Task: estimate the PET-MAD-S 1.6 (machine-learned potential) result for rhombohedral Al₄C₂Sn in R3m.
Answer: E_f 0.05 eV atom⁻¹